Computed values

Calculations on α-Fe (up-up-down magnetic order) with PBEsol yield a mean distance to the closest neighbouring atom of 2.412 Å.

Calculations on Zr8Cu4Zn3Hg in Immm (cell parameters taken from Zr8Au4Zn3Hg) with PBEsol yield a mean distance to the closest neighbouring atom of 2.915 Å and a mean Cu-site bond distance (CN = 12) of 2.978 Å.

With r²SCAN, we obtain for A15 V3Au in Pm-3n (+1.5% biaxial strain in the (111) plane, other dimensions held) a mean distance to the closest neighbouring atom of 2.518 Å, a shortest V nearest-neighbour distance of 2.447 Å and a maximum distance from V to its first-shell neighbors of 3.026 Å.

Calculations on BaMn3O4 in Cmmm (cell parameters taken from BaCu3O4) with PBEsol yield a mean distance to the closest neighbouring atom of 2.026 Å and a mean Mn-site bond distance (CN = 4) of 1.925 Å.

Calculations on KTlO in C2/m (ε = -3.6% along [010], all other strain components zero) with PBEsol yield a mean distance to the closest neighbouring atom of 2.438 Å, a shortest Tl nearest-neighbour distance of 2.351 Å and a maximum distance from Tl to its first-shell neighbors of 2.394 Å.

With r²SCAN, we obtain for ilmenite-type MnGeO3 in R-3 (-1.5% biaxial (0001) strain at constant perpendicular cell length) a mean distance to the closest neighbouring atom of 1.901 Å, a shortest Mn nearest-neighbour distance of 2.063 Å and a maximum distance from Mn to its first-shell neighbors of 2.294 Å.

With HSE06, we obtain for RbNa2P in R3m (cell parameters taken from CsNa2P) a mean distance to the closest neighbouring atom of 3.044 Å and a mean Rb-site bond distance (CN = 11) of 3.941 Å.

Calculations on Ca3Hf2S7 in I4/mmm (cell parameters taken from Ca3Hf2Se7) with r²SCAN yield a mean distance to the closest neighbouring atom of 2.674 Å and a mean S-site bond distance (CN = 2) of 2.607 Å.

With r²SCAN, we obtain for ScTiCoZn in P4mm (cell parameters taken from ScZrCoZn) a mean distance to the closest neighbouring atom of 2.742 Å and a mean Ti-site bond distance (CN = 13) of 2.905 Å.

With r²SCAN, we obtain for AgNaIn2Te4 in I-4 (cell parameters taken from AgCuIn2Te4) a mean distance to the closest neighbouring atom of 2.730 Å and a mean Na-site bond distance (CN = 4) of 2.826 Å.

Calculations on La2Fe2CoPtB4 in C222 (ε = +1.5% along [001], all other strain components zero) with r²SCAN yield a mean distance to the closest neighbouring atom of 2.212 Å, a shortest B nearest-neighbour distance of 1.944 Å and a maximum distance from B to its first-shell neighbors of 2.124 Å.

Calculations on Sr2BiTaO6 in Fm-3m (cell parameters taken from Ba2BiTaO6) with HSE06 yield a mean distance to the closest neighbouring atom of 2.230 Å and a mean Sr-site bond distance (CN = 12) of 3.042 Å.

With PBEsol, we obtain for Pd2AgSn in P4/mmm (cell parameters taken from Pd2CuSn) a mean distance to the closest neighbouring atom of 2.754 Å and a mean Ag-site bond distance (CN = 12) of 2.773 Å.

Calculations on ramsdellite TiO2 in Pnma (+3% uniaxial strain along [010], other dimensions held) with HSE06 yield a mean distance to the closest neighbouring atom of 1.889 Å, a shortest Ti nearest-neighbour distance of 1.874 Å and a maximum distance from Ti to its first-shell neighbors of 2.039 Å.

With r²SCAN, we obtain for LaYRe2CSi2 in Cm (cell parameters taken from LaYFe2CSi2) a mean distance to the closest neighbouring atom of 2.263 Å and an average first-shell bond length around the Re site of 1.917 Å.

Calculations on InVO4-V (+2% biaxial (100) strain at constant perpendicular cell length) with r²SCAN yield a mean distance to the closest neighbouring atom of 1.852 Å, a shortest In nearest-neighbour distance of 2.111 Å and a maximum distance from In to its first-shell neighbors of 2.342 Å.